Task: estimate the r2SCAN meta-GGA result for the (110) Y₂RuCo surface in Fm-3m, no. 225 (7.1-Å-thick slab) (remark: doubtful).
Answer: electron work function 3.59 eV

Q: What does BEEF-vdW give for a neutral Ga interstitial in Y8GaAl2 in P-1 (33-atom cell, from the pure elements) (remark: doubtful: it includes the strain energy of another functional's geometry)?
A: The E_f is -0.54 eV.

Task: estimate the r2SCAN meta-GGA result for the point defect Ga_Ge in clinopyroxene CaZnGe₂O₆ in C2/c, no. 15 (1 out of 8).
Answer: total spin moment per cell 1 μ_B and largest local spin magnetic moment μ_spin 0.356 μ_B

Q: What does HSE06 hybrid DFT give for the (10-10) Rh₅Co surface in P-3m1, no. 164 (4.6-Å-thick slab) (remark: doubtful)?
A: The electron work function is 4.72 eV.

Task: estimate the HSE12 result for the (100) KNaSmTaO₅ surface in P4/nmm, no. 129 (5.7-Å-thick slab).
Answer: total magnetic moment per atom 0.56 μB/atom

Q: What does r2SCAN+D3(BJ) give for ordered HfSe₁.₅Te₀.₅ in P3m1, no. 156?
A: The N(E) within ~0.4 eV of EF is 0.165 states/eV per atom.

Q: What does DFT (PBEsol) give for the point defect Pb_Bi in RhPdBi₄ in P4/mmm, no. 123 (1 out of 16)?
A: The substitution energy is 0.33 eV.

Q: What does r2SCAN meta-GGA give for Au₆AgSn₈ in R-3, no. 148?
A: The N(E) within ~0.4 eV of EF is 0.383 states/eV per atom.

Task: estimate the r2SCAN meta-GGA result for the neutral point defect V_Br (5-fold site) in KSnFBr₂ in P2₁/m, no. 11 (30-site supercell, all Δμ = 0 relative to the elemental phases) (remark: doubtful: it includes the strain energy of another functional's geometry).
Answer: E_f 3.01 eV

Q: What does HSEsol give for the (010) BaSnS₃ surface in Pnma, no. 62 (5.9-Å-thick slab)?
A: The theoretical smallest direct gap is 2.855 eV.

Q: What does r2SCAN+D3(BJ) give for a nanosheet of Hf₃Te₂ in I4/mmm, no. 139 (2-layer)?
A: The electron work function is 4.02 eV.

Task: estimate the r2SCAN meta-GGA result for Cd₃AlGa₂As₃Se₃ in Cm, no. 8.
Answer: volume 25.5 Å³ per atom

Task: estimate the N12 result for Fe₃PtNi₄ in R-3m, no. 166.
Answer: N(E) within ~0.4 eV of EF 1.133 states/eV per atom, spin polarization near the Fermi level -57.65 % and largest local spin magnetic moment μ_spin 2.591 μ_B

Task: estimate the GFN1-xTB (tight binding) result for AlGe₉Si₂ in P1, no. 1 (dopant pair: middle).
Answer: theoretical gap between the highest occupied and lowest unoccupied levels 0.000 eV

Q: What does PET-OMAD-S (machine-learned potential) give for the (110) Zr₃PtN surface in Cmcm, no. 63 (6.4-Å-thick slab)?
A: The specific surface energy is 1.92 J/m2.

Task: estimate the rMGGAC result for AsTe in Fm-3m, no. 225.
Answer: theoretical Eg 0.00 eV

Task: estimate the r2SCAN meta-GGA result for YAgSe₂ in P2₁2₁2₁, no. 19.
Answer: volume 24.9 Å³ per atom

Q: What does PBEsol0 give for Pb₂GeO₄ in Fddd, no. 70?
A: The volume is 15.9 Å³ per atom.

Q: What does revTPSS give for Nb substituting for Ti in Ti2Ir6B in Fm-3m (1 in 8)?
A: The N(E) within ~0.4 eV of EF is 0.416 states/eV per atom.

Task: estimate the DFT (PBEsol) result for YGa₄ScN₆ in C2/m, no. 12.
Answer: volume 10.6 Å³ per atom

Task: estimate the HSE06 hybrid DFT result for Sc₆Sn₂N in Fm-3m, no. 225.
Answer: N(E) within ~0.4 eV of EF 0.852 states/eV per atom

Task: estimate the r2SCAN meta-GGA result for the (010) ordered In₀.₅Ga₀.₅S surface in P2₁/m, no. 11 (9.2-Å-thick slab).
Answer: E_vac − E_CBM 3.53 eV

Q: What does optB88-vdW give for the (11-20) Zr₂TaMoC₄ surface in R3m, no. 160 (6.4-Å-thick slab) (remark: doubtful: it includes the strain energy of another functional's geometry)?
A: The specific surface energy is 3.15 J/m2.

Q: What does rVV10+U give for Ce substituting for W in scheelite-type BaWO4 in I41/a (1 in 4)?
A: The total spin moment per cell is 2.001 μ_B and the largest local spin magnetic moment μ_spin is 0.361 μ_B.

Q: What does PET-OMat-S (machine-learned potential) give for the neutral point defect Hᵢ in Ge₉C in Cm, no. 8 (30-site supercell, μ_Ge at the Ge-rich limit)?
A: The E_f is -1.00 eV.

Task: estimate the MS1 result for the neutral point defect V_Al (next to 12 Ag) in Ag₈Al₃ in C2/m, no. 12 (33-site supercell, μ_Al at the Al-rich limit) (remark: doubtful: it includes the strain energy of another functional's geometry).
Answer: E_f 1.27 eV

Task: estimate the MACE-MPA-0 (machine-learned potential) result for Mg₃SiS in Imma, no. 74.
Answer: frequency of the highest optical mode at Γ in the computed cell 335.1 cm-1

Q: What does DFT (PBEsol) give for the point defect As_O (site 5 of 5) in Ba₂NiTe₄O₁₀Cl₂ in P-1, no. 2 (1 out of 20)?
A: The total spin moment per cell is 3 μ_B and the largest local spin magnetic moment μ_spin is 1.490 μ_B.

Task: estimate the r2SCAN meta-GGA result for the neutral point defect Cu_Sb in EuCuSb in P6₃/mmc, no. 194 (24-site supercell, all Δμ = 0 relative to the elemental phases).
Answer: E_f 2.89 eV

Task: estimate the r2SCAN meta-GGA result for the neutral point defect Ti_V in TiVAl₂ in I4/mmm, no. 139 (36-site supercell, all Δμ = 0 relative to the elemental phases).
Answer: E_f -0.24 eV

Q: What does PET-OMat-S (machine-learned potential) give for Cu₇Al₆ in R-3m, no. 166?
A: The single-crystal elastic constant C44 is 15.45 GPa, the VRH Poisson's ratio is 0.381, the longitudinal acoustic velocity (polycrystalline average) is 5.187 km s⁻¹, the shear sound speed (polycrystalline) is 2.274 km s⁻¹ and the Debye temperature from elastic constants is 320.1 K.

Task: estimate the r2SCAN+D3(BJ) result for the point defect Sc_V in TaWV₂Se₈ in Imm2, no. 44 (1 out of 4).
Answer: N(E) within ~0.4 eV of EF 0.476 states/eV per atom, spin polarization near the Fermi level 29.26 %, total spin moment per cell 2.452 μ_B and largest local spin magnetic moment μ_spin 0.975 μ_B